Simulation summary

With one-shot HSE06 on r²SCAN+rVV10 orbitals and geometries, we obtain for a free-standing (001) film of 2 cation layers cut from monoclinic (P21/c) HfO2 (with 2 H2O taken up on each face per 26 Å² cell) (remark: the same calculation in r2SCAN+rVV10 missed its lab check; the bare film is only metastable) a ΔE per adsorbed H2O with respect to the clean film (negative when adsorption is favored) of -1.499 eV.
With HSE06 on r²SCAN+rVV10 geometries, we obtain for an isolated slab with 6 metal-atom layers built from bulk ferroelectric Pca21 Hf0.5Zr0.5O2 in the (001) orientation (polar c axis, alternating Hf and Zr planes, 1×2 supercell, 1 OH⁻ adsorbed on the positive surface and 1 H⁺ on the negative surface per 53 Å² cell) (remark: not checked against measurements; includes the effect of the field from its faces' net charge; rough, as the bare film leaves this phase) a H2O uptake energy of the bare film, normalised to the number of charge pairs placed on its faces (negative if favourable) of 0.543 eV.